1. Pt<sub>3</sub>NiSi<sub>4</sub> in Pm: PBEsol DOS near E<sub>F</sub> (about ±0.4 eV) 0.267 states/eV per atom, shear modulus (VRH average) 78.59 GPa, Hill-averaged Young's modulus 207.7 GPa, VRH Poisson's ratio 0.322
2. PdS<sub>2</sub> in Pbca, Au<sub>Pd</sub>, 25% Au-doped: LDA DOS near E<sub>F</sub> (about ±0.4 eV) 0.382 states/eV per atom
3. Ni<sub>2</sub>Al<sub>5</sub> in R-3m: TPSS DOS near E<sub>F</sub> (about ±0.4 eV) 0.410 states/eV per atom
4. HfAgGa<sub>2</sub> in P4/mmm, Pt<sub>Ag</sub>, 12.5% Pt-doped: PBEsol DOS near E<sub>F</sub> (about ±0.4 eV) 0.371 states/eV per atom
5. CoCuSi<sub>4</sub> in R-3m, Cu<sub>Si</sub><sup>0</sup> (10-fold site), 24 atoms/cell: LDA DOS near E<sub>F</sub> (about ±0.4 eV) 0.343 states/eV per atom
6. cubic ReO<sub>3</sub>, N<sub>O</sub>, substitution level 1/24: r2SCAN (remark: doubtful) DOS near E<sub>F</sub> (about ±0.4 eV) 0.215 states/eV per atom
7. Pd<sub>3</sub>PAs in Pmm2: PBEsol DOS near E<sub>F</sub> (about ±0.4 eV) 0.651 states/eV per atom
8. V2MnFe in P4/mmm, neutral Fe-on-Mn antisite, 32-atom cell: r2SCAN (remark: doubtful) DOS near E<sub>F</sub> (about ±0.4 eV) 0.760 states/eV per atom, spin polarisation in the vicinity of the Fermi level 22.62 %, total magnetic moment per cell 8.21 Bohr magnetons, largest atomic spin magnetic moment 2.295 Bohr magnetons